Calculated properties

formula  symmetry  system  theory  remark  result
cubic Ag3Te4V  P-43m  bismuth replacing tellurium, 25% Bi  DFT-r2SCAN  -  a-axis lattice constant 6.395 Å; mean distance between the dopant and its 4 nearest neighbours 2.766 Å; atomic volume change ΔΩ/Ω0 -0.942 %
tetragonal AsGaNi5  P4/mmm  -  DFT-r2SCAN  -  a-axis lattice constant 3.627 Å; c lattice constant 6.334 Å
tetragonal Al3Mn4Ta  P4/mmm  -  DFT-r2SCAN  -  a-axis lattice constant 3.051 Å; c lattice constant 11.59 Å
ScAgZrS4  Imma  O substituting for S (next to 1 Ag, 2 Sc and 1 Zr), 1 in 16  DFT-r2SCAN  -  a-axis lattice constant 7.568 Å; b 7.491 Å; c lattice constant 10.67 Å; mean distance between the dopant and its 4 nearest neighbours 2.298 Å; atomic volume change ΔΩ/Ω0 -2.293 %
cubic N2RbV  Fd-3m  niobium replacing vanadium, 25% Nb  DFT-HSE06  -  a-axis lattice constant 8.360 Å; mean distance between the dopant and its 4 nearest neighbours 1.905 Å; atomic volume change ΔΩ/Ω0 5.809 %
orthorhombic B4MoNbW2  Amm2  aluminum replacing boron (site 1 of 3), 1 in 12  DFT-r2SCAN  -  a-axis lattice constant 6.314 Å; b 3.218 Å; c lattice constant 8.650 Å; mean distance between the dopant and its 2 nearest neighbours 2.086 Å; atomic volume change ΔΩ/Ω0 3.783 %
CuZn3InS5  P1  -  DFT-HSE06  -  a-axis lattice constant 6.349 Å; b 6.706 Å; c lattice constant 10.24 Å
monoclinic Cu6Ga6Y  C2/m  -  DFT-r2SCAN  -  a-axis lattice constant 9.848 Å; b 8.637 Å; c lattice constant 5.100 Å
Ti6ZnSn  Pm-3  -  DFT-r2SCAN  -  a-axis lattice constant 5.145 Å
TiVMo2O6  R3  -  DFT-r2SCAN  doubtful: the cells may differ in a second way, such as a distortion that only some of them made, so their differences needn't come from the stated change  a-axis lattice constant 5.022 Å; c lattice constant 14.75 Å
cubic Co7Ge6Zr4  Im-3m  aluminum replacing cobalt (6-fold site), 1 in 14  DFT-r2SCAN  -  a-axis lattice constant 7.882 Å; mean distance between the dopant and its 6 nearest neighbours 2.614 Å; atomic volume change ΔΩ/Ω0 2.184 %
rhombohedral BaGe2Mg2Zn2  R-3m  antimony replacing germanium, 1 in 8  DFT-r2SCAN  -  a-axis lattice constant 4.535 Å; c lattice constant 26.28 Å; mean distance between the dopant and its 7 nearest neighbours 2.968 Å; atomic volume change ΔΩ/Ω0 2.267 %